First-principles data

## CsSrH3 (space group Pm-3m)
DFT (LDA) results
remark: without LO-TO splitting
highest Γ-point phonon frequency: 1130 cm^-1

## Y3Pd2Al (space group P4/mmm)
SevenNet-0 (machine-learned potential) results
remark: without LO-TO splitting
highest Γ-point phonon frequency: 199 cm^-1

## LiMgPtBi (space group F-43m)
BLYP results
remark: without LO-TO splitting
highest Γ-point phonon frequency: 286 cm^-1

## C18H10S2 (space group P2_1/c)
PET-OMAD-S+D3(BJ) (machine-learned potential) results
remark: without LO-TO splitting
highest Γ-point phonon frequency: 3101 cm^-1

## Pr2Zr2O5S2 (space group I4/mmm)
MACE-MPA-0 (machine-learned potential) results
remark: without LO-TO splitting
highest Γ-point phonon frequency: 830 cm^-1

## K2Cd (space group P6/mmm)
DFT-HSE06 results
remark: without LO-TO splitting
highest Γ-point phonon frequency: 106 cm^-1

## NaAg2YCl6 (space group R3)
DFT-r2SCAN results
remark: without LO-TO splitting
highest Γ-point phonon frequency: 265 cm^-1

## La2CCl2 (space group P-3m1)
LDA+U results
remark: without LO-TO splitting
highest Γ-point phonon frequency: 441 cm^-1

## LuInPbCl6 (space group P312)
SevenNet-0 (machine-learned potential) results
remark: without LO-TO splitting
highest Γ-point phonon frequency: 250 cm^-1

## Ba6CaAu (space group I4/mmm)
DFT-PBEsol results
remark: without LO-TO splitting
highest Γ-point phonon frequency: 151 cm^-1

## Mn4AuC2As (space group P-6m2)
DFT-HSE06 results
remark: doubtful; without LO-TO splitting
highest Γ-point phonon frequency: 456 cm^-1

## Nb5VCoAg (space group Pmm2)
DFT-PBEsol results
remark: without LO-TO splitting
highest Γ-point phonon frequency: 292 cm^-1

## C11H6ClO3P (space group P-1), at 4.5 GPa
r2SCAN+D3(BJ) results
remark: without LO-TO splitting
highest Γ-point phonon frequency: 3313 cm^-1

## Ge2Sn2STe3 (space group P4/mmm)
PET-OMAD-S (machine-learned potential) results
remark: without LO-TO splitting
highest Γ-point phonon frequency: 139 cm^-1

## Sc4H11F (space group Cm)
PET-MAD-S 1.6 (machine-learned potential) results
remark: without LO-TO splitting
highest Γ-point phonon frequency: 1469 cm^-1

## Ba2Ag3Se2P2 (space group I4/mmm)
PET-MAD-S 1.6 (machine-learned potential) results
remark: without LO-TO splitting
highest Γ-point phonon frequency: 411 cm^-1

## CsKNa2Hg4P4 (space group I4mm)
PET-OMAD-S (machine-learned potential) results
remark: without LO-TO splitting
highest Γ-point phonon frequency: 243 cm^-1

## PbH3BrClF (space group Pnma), at 4 GPa
rVV10 results
remark: without LO-TO splitting
highest Γ-point phonon frequency: 1873 cm^-1

## AlCo2Cu4 (space group P1)
EAM (force field) results
remark: without LO-TO splitting
highest Γ-point phonon frequency: 307 cm^-1

## VRu7 (space group Fm-3m)
DFT-PBEsol results
remark: without LO-TO splitting
highest Γ-point phonon frequency: 249 cm^-1

## ReWS3Se (space group P3m1)
rVV10 results
remark: without LO-TO splitting
highest Γ-point phonon frequency: 395 cm^-1

## AlIn5P4Sb2 (space group Cm)
MACE-MPA-0 (machine-learned potential) results
remark: without LO-TO splitting
highest Γ-point phonon frequency: 398 cm^-1

## CaGeTe2 (space group P4/mmm)
vdW-DF-cx results
remark: without LO-TO splitting
highest Γ-point phonon frequency: 209 cm^-1

## LiBa2CuP2 (space group P-6m2)
PET-OMat-S (machine-learned potential) results
remark: without LO-TO splitting
highest Γ-point phonon frequency: 396 cm^-1